When Y2FeAu (space group P4/mmm) is calculated with r2SCAN, the magnitude of the spin contribution to the yttrium magnetic moment in the presence of SOC is 0.19 μB and the magnitude of the spin contribution to the iron magnetic moment in the presence of SOC is 2.75 μB.